DFT results

An O atom (bonded to 3 Zn; 2.74 Å from the defect) at an O vacancy holding one H (charge -1; as H on metal; the missing O was bonded to 1 Ga and 3 Zn; nearest metals Ga at 1.7 Å, Zn at 2.0 Å, Zn at 2.7 Å, Zn at 3.1 Å and Zn at 3.2 Å) in amorphous In-Ga-Zn oxide (In:Ga:Zn = 1:3:6) was studied in LAK on r2SCAN geometries (remark: such values missed their lab check; a learned potential made the glass; it may ionize in a larger cell; metals trap two of the electrons, and in HSE06 such forms are almost never as stable as charge +1), where its ¹⁷O quadrupolar coupling constant C_Q equals 3.34 MHz.